Computed values

C40 VSi$_{2}$, +2.4% strain along [11-20], no Poisson relaxation by GGA-PBEsol → density of states within about 0.2 eV of the Fermi level 0.580 states/eV per atom, energy relative to the unstrained cell 8.320 meV/atom, uniaxial stress, positive in tension 8.659 GPa
ScSe (F-43m, cubic) by r²SCAN → density of states within about 0.2 eV of the Fermi level 0.610 states/eV per atom, mean Fermi velocity 4.449 10⁵ m/s, Drude plasma energy (mean over directions) 3.485 eV, resistivity times mean free path, ρλ (mean over directions) 18.62 10⁻¹⁶ Ω m², energy relative to the P63/mmc structure 366.0 meV/atom
TaSi$_{4}$C$_{4}$Sn (P3m1, trigonal) by optB88-vdW → density of states within about 0.2 eV of the Fermi level 0.373 states/eV per atom
Zn$_{2}$BaSb (P4mm, tetragonal) by SCAN+rVV10 → density of states within about 0.2 eV of the Fermi level 0.518 states/eV per atom, mean Fermi velocity 4.086 10⁵ m/s
SnAg$_{2}$Au (P4/mmm, tetragonal) by N12 → density of states within about 0.2 eV of the Fermi level 0.304 states/eV per atom, mean Fermi velocity 11.32 10⁵ m/s, Drude plasma energy (mean over directions) 7.921 eV, Drude plasma energy (in the basal plane) 8.064 eV, Drude plasma energy (along c) 7.625 eV, resistivity times mean free path, ρλ (mean over directions) 9.666 10⁻¹⁶ Ω m²
Ga$_{2}$CoY (Cmcm, orthorhombic) by SG4 → density of states within about 0.2 eV of the Fermi level 0.818 states/eV per atom
Mn6N (P-31m) by r²SCAN-L → density of states within about 0.2 eV of the Fermi level 1.113 states/eV per atom
Ir$_{4}$YCa (F-43m, cubic), +3% isotropic strain within the (001) plane by GGA-PBEsol → density of states within about 0.2 eV of the Fermi level 0.911 states/eV per atom, energy relative to the unstrained cell 24.32 meV/atom, mean in-plane stress, positive in tension 7.257 GPa
SnMn (P2$_{1}$3, cubic) by optB86b-vdW → density of states within about 0.2 eV of the Fermi level 0.952 states/eV per atom, spin polarisation near the Fermi level -46.47 %, largest spin moment on one atom 3.106 μB
L12 SnPt$_{3}$ (Pm-3m, cubic), +1% isotropic strain within the (001) plane by HSE → density of states within about 0.2 eV of the Fermi level 0.217 states/eV per atom, mean Fermi velocity 3.797 10⁵ m/s, energy relative to the unstrained cell 2.313 meV/atom, mean in-plane stress, positive in tension 2.250 GPa
Si$_{2}$CGe (P-4m2, tetragonal) by vdW-DF-cx → density of states within about 0.2 eV of the Fermi level 0.164 states/eV per atom, mean Fermi velocity 4.551 10⁵ m/s
PdPt$_{6}$Ti (P4/mmm, tetragonal) by LDA (VWN)+SOC → density of states within about 0.2 eV of the Fermi level 0.970 states/eV per atom